DFT results

zircon-type CeSiO$_{4}$, $\mathrm{P_{Si}}$ / r2SCAN with HSE06 band edges (remark: further charges may be stable; Its formation energy is below zero at every Fermi level, so either the crystal takes up this defect in bulk, or a competing phase that would limit it isn't listed) / number of unpaired spins in charge state +1: 0.00 / number of unpaired spins in charge state 0: 1
ordered Mg$_{0.5}$Hg$_{0.5}$O (R$\bar{3}$m, no. 166), $\mathrm{H_{i}}$ / r2SCAN with HSE06 band edges (remark: further charges may be stable) / number of unpaired spins in charge state +1: 0.00 / number of unpaired spins in charge state 0: 1
AgMgAsO$_{4}$ (I$\bar{4}$, no. 82), $\mathrm{Vac_{O}}$ / r2SCAN with HSE06 band edges (remark: further charges may be stable) / number of unpaired spins in charge state +1: 1 / number of unpaired spins in charge state 0: 0.00
MgBe2Te3 (Cc), Be vacancy, site 4a at 0.5 0.24 0.99 / r2SCAN+rVV10 with HSE06 band edges (remark: further charges may be stable) / number of unpaired spins in charge state -1: 1 / number of unpaired spins in charge state -2: 0.00